formula & space group & case & functional & remark & CBM effective mass [m_0] \\
\hline
ordered PbHf$_{0.5}$Zr$_{0.5}$O$_3$ & R3m & - & GGA-PBE & - & 0.36 \\
Al1 In2 P2 Sb1 & Imm2 & - & PW91 & - & 0.06 \\
Sb8Se5S7 & Pm & - & r2SCAN+rVV10 & - & 0.37 \\
ordered In$_{0.5}$Ga$_{0.5}$S$_{0.25}$Se$_{0.75}$ & Cm & freestanding sheet, 2 ML & r²SCAN & - & 0.17 \\
Cs3KAg2Bi2 & Pm & - & PBE+D3(BJ) & - & 0.19 \\
Cd1 Mg4 Se6 Zn1 & P3m1 & - & r2SCAN+D4 & - & 0.19 \\
Ba1 O9 Pb2 Ti3 & P3m1 & - & revPBE & - & 1.85 \\
Mg2SnSiN4 & I-4 & - & r²SCAN & - & 0.27 \\
ordered Cd$_{0.5}$Zn$_{0.5}$ClBr & Cm & freestanding sheet, 2 ML & r2SCAN+D3(BJ) & - & 0.36 \\
Ca2TiGeN4 & I-4 & - & TPSS & - & 1.05 \\
S1 Se1 Sn1 & Cm & freestanding sheet, 2 ML & r2SCAN+rVV10 & doubtful & 0.34 \\
ZrTiN2Cl2 & Pmm2 & - & PBE+D3(BJ) & doubtful & 0.48 \\
ScTaN2O & Cmmm & - & revPBE & doubtful & 0.41 \\
Mg4Zn4Te7Se & Pm & - & GGA-PBEsol & - & 0.13 \\
tungsten disulphide (WS$_2$) & P6$_3$/mmc & freestanding sheet, 1 layer thick & LDA (VWN) & - & 0.31 \\
ordered Cd$_{0.5}$Zn$_{0.5}$Al$_{0.5}$Ga$_{1.5}$O$_4$ & R3m & - & GGA-PBEsol & - & 0.24 \\
ordered Sn$_{0.5}$Si$_{0.25}$Ge$_{0.25}$O$_2$ & Immm & - & r²SCAN & - & 0.26 \\
ordered SnS$_{0.5}$Se$_{1.5}$ & Pm & freestanding sheet, 1 layer thick & rev-vdW-DF2 & doubtful & 0.33 \\
bismuth selenoiodide (BiSeI) & Pnma & - & GGA-PBEsol & - & 0.25 \\
CaMg2S3O12 & P63/m & - & DFT-LDA & - & 0.72 \\
Bi2 K2 S6 Sn1 & P-31m & - & RPBE & - & 0.73 \\
ordered Mg$_{0.5}$Zn$_{0.5}$Se & R3m & - & GGA-PBEsol & - & 0.12 \\
Se2 Sn1 Zn1 & R3m & - & DFT-LDA & doubtful: the gap is so narrow that the bands may be inverted & 0.30 \\
ordered Sn$_{0.5}$Ge$_{0.5}$Se$_{0.5}$Te$_{0.5}$ & Pm & freestanding sheet, 1 layer thick & r2SCAN+rVV10 & doubtful & 0.21 \\